compound  symmetry  case  functional  remark  result
Ge(100)-p(2×2) (clean, buckled dimers)  -  C atom (in CO; bonded to O, and to Ge of the surface) of reacted Mo(CO)6 (split into C5MoO5 (on Ge) and CO (on Ge)), surface concentration Γ = 0.78 nm⁻²  r²SCAN ΔSCF on r²SCAN+rVV10 geometries  not checked against measurements; other products may be lower  initial-state part of the C 1s shift (relative to C bonded to O and Mo in gaseous hexacarbonylmolybdenum) 1.07 eV
bare Co(0001)  -  C atom (in CH3Al; bonded to 3 H and Al) of reacted AlMe3 (split into CH3Al (on Co) and 2 × CH3 (on Co)), coverage 1.19 per nm²  r²SCAN ΔSCF on r²SCAN+rVV10 geometries  not checked against measurements; other products may be lower  initial-state part of the C 1s shift (relative to C bonded to 3 H and Al in gaseous AlMe3, after adding the adsorbate-free surface's work function) 1.40 eV
Si(100)-(2×1) with two H atoms per dimer, one at each end  -  C atom (in C2H2; bonded to H and C, and to Si of the surface; one of 2 alike) of reacted C2H2 (inserted into a surface Si-Si bond), surface concentration Γ = 0.85 nm⁻²  r²SCAN ΔSCF on r²SCAN+rVV10 geometries  not checked against measurements; other products may be lower  initial-state part of the C 1s shift (relative to C bonded to H and C in gaseous C2H2) 0.40 eV
clean (111) surface of rhodium  -  C atom (in C6H18HfN3; bonded to 3 H and N; C-N 1.45 Å) of the adsorbed product of the step Hf(NMe2)4 → Hf(NMe2)3* + NMe2*, surface concentration Γ = 1.01 nm⁻²  r²SCAN ΔSCF on r²SCAN+rVV10 geometries  not checked against measurements; the product may have lower forms  ΔBE_initial(C 1s) vs. C bonded to 3 H and N in Hf(NMe2)4(g), with Φ of the adsorbate-free surface added 1.50 eV
clean (0001) surface of ruthenium  -  C atom (bonded to 3 H and C) of intact adsorbed acetic acid, surface concentration Γ = 0.99 nm⁻²  r²SCAN ΔSCF on r²SCAN+rVV10 geometries  not checked against measurements  initial-state (IS) contribution to the C 1s core-electron binding energy (CEBE) shift from C coordinated by 3 H and one C in gaseous AcOH, corrected by adding the adsorbate-free substrate's work function 1.16 eV
Ir(111), with a quarter layer of O in fcc hollows (2×2)  -  C atom (bonded to 3 H and Pt; 4.3 Å above the adsorbate-free surface's top heavy atom; one of 2 alike) of intact adsorbed Pt(MeCp)Me3, coverage 0.98 per nm²  r²SCAN ΔSCF on r²SCAN+rVV10 geometries  not checked against measurements  initial-state part of the C 1s shift (relative to C bonded to 3 H and Pt in gaseous Pt(MeCp)Me3, after adding the adsorbate-free surface's work function) 1.86 eV
amorphous SiO2 surface at a coverage of 4.1 OH per nm²  -  C atom (in CO2; bonded to 2 O, and to O of the surface) of reacted CO2 (inserted into a surface Si-O bond), surface concentration Γ = 0.69 nm⁻²  r²SCAN ΔSCF on r²SCAN+rVV10 geometries  not checked against measurements; one small patch, and a learned potential made the glass; the surface is metastable, as it has a lower form; other products may be lower  C 1s binding-energy shift excluding final-state relaxation, relative to C coordinated to 2 O in gaseous CO2 1.25 eV
bare cubic TaN(100), distorted  -  C atom (bonded to 3 H and C) of intact adsorbed EtOH, coverage 0.65 per nm²  r²SCAN ΔSCF on r²SCAN+rVV10 geometries  not checked against measurements; the thin slab distorts; the surface is metastable, as it has a lower form; the slab is probably too thin, so it may be 0.4 eV off  initial-state part of the C 1s shift (relative to C bonded to 3 H and C in gaseous EtOH, after adding the adsorbate-free surface's work function) 1.02 eV
pristine NiAl (110) facet  -  C atom (bonded to 3 H and N; C-N 1.44 Å) of intact adsorbed Al(NMe2)3, surface concentration Γ = 1.08 nm⁻²  r²SCAN ΔSCF on r²SCAN+rVV10 geometries  not checked against measurements  initial-state part of the C 1s shift (relative to C bonded to 3 H and N in gaseous Al(NMe2)3, after adding the adsorbate-free surface's work function) 0.65 eV
clean CoSi2(111) surface with Si–Co–Si trilayer termination  -  C atom (bonded to 3 H and C) of intact adsorbed EtSH, surface concentration Γ = 0.91 nm⁻²  r²SCAN ΔSCF on r²SCAN+rVV10 geometries  not checked against measurements  initial-state part of the C 1s shift (relative to C bonded to 3 H and C in gaseous EtSH, after adding the adsorbate-free surface's work function) 1.34 eV
bare NiSi(010), in the setting Pnma, whose b is the shortest axis  -  C atom (bonded to 3 H and C) of intact adsorbed HNEtMe, coverage 0.89 per nm²  r²SCAN ΔSCF on r²SCAN+rVV10 geometries  not checked against measurements; the thin slab distorts; the surface is metastable, as it has a lower form  initial-state part of the C 1s shift (relative to C bonded to 3 H and C in gaseous HNEtMe, after adding the adsorbate-free surface's work function) 1.70 eV
Si0.5Ge0.5(100)-p(2×2) (clean, asymmetric-dimer model)  -  C atom (bonded to H and 2 C; one of 3 alike) of intact adsorbed pyridine, surface concentration Γ = 0.82 nm⁻²  r²SCAN ΔSCF on r²SCAN+rVV10 geometries  not checked against measurements; one random arrangement of the alloy  initial-state part of the C 1s shift (relative to C bonded to H and 2 C in gaseous pyridine, 1.39 and 1.39 Å from its heavy neighbours) 1.88 eV
bare Mo(110)  -  C atom (in C8H10O2Ru; bonded to 3 C and Ru; one of 2 alike) of reacted tricarbonyl(2,3-dimethylbutadiene)ruthenium (split into C8H10O2Ru (on Mo) and CO (on Mo)), coverage 0.89 per nm²  r²SCAN ΔSCF on r²SCAN+rVV10 geometries  not checked against measurements; other products may be lower  initial-state part of the C 1s shift (relative to C bonded to 3 C and Ru in gaseous Ru(dmbd)(CO)3, after adding the adsorbate-free surface's work function) 0.39 eV
bare TiN(100)  -  C atom (in C3H5O2; bonded to 3 H and C) of reacted EtCOOH (split into C3H5O2 (on Ti) and H (on Ti)), coverage 0.86 per nm²  r²SCAN ΔSCF on r²SCAN+rVV10 geometries  not checked against measurements; other products may be lower  initial-state part of the C 1s shift (relative to C bonded to 3 H and C in gaseous EtCOOH, after adding the adsorbate-free surface's work function) -0.83 eV
OH-terminated m-ZrO2(-111) (4.5 bridging OH nm⁻²)  -  C atom (in C2F3O2; bonded to 3 F and C) of reacted CF3COOH (split into C2F3O2 (on Zr) and H (on O)), surface concentration Γ = 0.75 nm⁻²  r²SCAN ΔSCF on r²SCAN+rVV10 geometries  not checked against measurements; other products may be lower  initial-state C 1s binding energy shift with respect to C bound to 3 F and another C in gaseous CF3COOH -0.18 eV
β-Ga2O3  C2/m  C on O's site next to a vacancy of O, charge 0, on the Ga site with 4 O at 1.84 to 1.87 Å, the O site with 3 Ga at 1.84 to 1.94 Å and the O site with 4 Ga at 1.87 to 2.07 Å, atom: C with 4 Ga at 1.92 to 1.96 Å, part of the defect  r²SCAN ΔSCF  such values missed their lab check  initial-state term of ΔE_B(C 1s) (reference: interstitial C, defect charge +4) -9.28 eV
amorphous InGaZnO4 surface at a coverage of 6.9 OH per nm²  -  C atom (in C10H14InO4; bonded to O and 2 C; one of 4 alike) of the adsorbed product of the step O-H* + In(acac)3 → O-In(acac)2* + Hacac, surface concentration Γ = 0.86 nm⁻²  r²SCAN ΔSCF on r²SCAN+rVV10 geometries  not checked against measurements; one small patch, and a learned potential made the glass; the surface is metastable, as it has a lower form; the product may have lower forms  initial-state part of the C 1s shift (relative to C bonded to O and 2 C in gaseous In(acac)3) 0.51 eV
pristine GaAs (110) facet  -  C atom (bonded to H and 2 C) of intact adsorbed acetylacetone (enol), surface concentration Γ = 0.74 nm⁻²  r²SCAN ΔSCF on r²SCAN+rVV10 geometries  not checked against measurements  initial-state part of the C 1s shift (relative to C bonded to H and 2 C in gaseous Hacac) 1.51 eV
clean (110) surface of tungsten  -  C atom (in C4H12N2Sn; bonded to 3 H and N; one of 4 alike) of reacted Sn(NMe2)4 (split into C4H12N2Sn (on W) and 2 × C2H6N (on W)), surface concentration Γ = 0.88 nm⁻²  r²SCAN ΔSCF on r²SCAN+rVV10 geometries  not checked against measurements; other products may be lower  initial-state contribution to the C 1s core-level shift relative to C bonded to 3 H and N in gas-phase Sn(NMe2)4, after adding the work function of the adsorbate-free surface 1.61 eV
4H-SiC  P63mc  interstitial C next to interstitial C, 4H polytype, charge +2, on the C site with 4 Si at 1.88 to 1.90 Å and the C site with 4 Si at 1.89 Å, atom: C with 2 C at 1.29 to 1.41 Å and 2 Si at 1.89 to 1.98 Å, part of the defect  r²SCAN ΔSCF  such values missed their lab check  C 1s initial-state CLS vs. site-averaged C in the defect-free host 2.78 eV
beta-Si3N4  P63/m  C on Si's site next to interstitial H, charge +1, atom: C with 3 N at 1.37 to 1.41 Å, part of the defect  r²SCAN ΔSCF  such values missed their lab check  initial-state term of ΔE_B(C 1s) (reference: C on the Si site, defect charge 0) 0.22 eV
hydroxylated monoclinic HfO2(-111) surface (2.3 terminal OH/nm², 2.3 bridging OH/nm²)  -  C atom (bonded to 2 O and C) of intact adsorbed EtCOOH, surface concentration Γ = 0.76 nm⁻²  r²SCAN ΔSCF on r²SCAN+rVV10 geometries  not checked against measurements; at best metastable, as a reacted form is lower  initial-state part of the C 1s shift (relative to C bonded to 2 O and C in gaseous EtCOOH) 0.89 eV
amorphous Al2O3 surface at a coverage of 7.2 OH per nm²  -  C atom (bonded to 2 O and C) of intact adsorbed acetic acid, surface concentration Γ = 0.90 nm⁻²  r²SCAN ΔSCF on r²SCAN+rVV10 geometries  not checked against measurements; one small patch, and a learned potential made the glass; the surface is metastable, as it has a lower form  initial-state C 1s binding energy shift with respect to C bound to 2 O and another C in gaseous AcOH 1.22 eV
bare RuAl(110)  -  C atom (in C3H9OSi; bonded to 3 H and Si; one of 3 alike) of reacted SiMe3(OMe) (split into C3H9OSi (on Al and Ru) and CH3 (on Al and Ru)), coverage 1.00 per nm²  r²SCAN ΔSCF on r²SCAN+rVV10 geometries  not checked against measurements; other products may be lower  initial-state part of the C 1s shift (relative to C bonded to 3 H and Si in gaseous SiMe3(OMe), after adding the adsorbate-free surface's work function) 0.96 eV